Within DD-RSH-CAM, Nb on Ga's site in beta-Ga2O3 [C2/m] (on the 4i site with 6 O neighbours at a mean 2.00 Å) is found to have a r$_{min}$(Nb–O), charge state q = +2 of 1.89 angstrom, an off-centre displacement of the Nb atom at charge +2 of 0.08 angstrom, a r$_{min}$(Nb–O), charge state q = +1 of 1.96 angstrom, an off-centre displacement of the Nb atom at charge +1 of 0.02 angstrom, a r$_{min}$(Nb–O), charge state q = 0 of 2.05 angstrom and an off-centre displacement of the Nb atom at charge 0 of 0.03 angstrom. The point defect Nb$_\text{La}$ in hexagonal lanthanum sesquioxide was studied in DFT (r2SCAN), where its r$_{min}$(Nb–O), charge state q = +2 equals 1.90 angstrom, its off-centre displacement of the Nb atom at charge +2 equals 0.41 angstrom, its r$_{min}$(Nb–O), charge state q = +1 equals 1.96 angstrom, its off-centre displacement of the Nb atom at charge +1 equals 0.42 angstrom, its r$_{min}$(Nb–O), charge state q = -1 equals 1.95 angstrom and its off-centre displacement of the Nb atom at charge -1 equals 0.86 angstrom. The point defect Nb$_\text{Si}$ in zirconium(IV) silicate [I4$_{1}$/amd] was studied in hybrid DFT (HSE06), where its r$_{min}$(Nb–O), charge state q = +1 equals 1.80 angstrom, its off-centre displacement of the Nb atom at charge +1 equals 0.00 angstrom, its r$_{min}$(Nb–O), charge state q = 0 equals 1.86 angstrom, its off-centre displacement of the Nb atom at charge 0 equals 0.00 angstrom, its r$_{min}$(Nb–O), charge state q = -1 equals 1.92 angstrom and its off-centre displacement of the Nb atom at charge -1 equals 0.00 angstrom.